DFT results

| Formula | Symmetry | Functional | DOS(E_F) [per eV per atom] |
|---|---|---|---|
| Mn2Cr | P63/mmc | r2SCAN meta-GGA | 0.59 |
| Co3Mn5 | Cmmm | r2SCAN meta-GGA | 0.25 |
| Sc4Pd2Pt3 | C2/m | r2SCAN meta-GGA | 0.54 |
| Zn2Y5 | C2/c | r2SCAN meta-GGA | 0.65 |
| Al3In4MgBa2 | P-4m2 | r2SCAN meta-GGA | 0.25 |
| PaLa2Na3Se6 | C2/m | r²SCAN+rVV10 | 0.47 |
| Fe3Pt2 | I4/mmm | r2SCAN meta-GGA | 0.55 |
| CuPtRuNb | Pmmm | r2SCAN meta-GGA | 0.21 |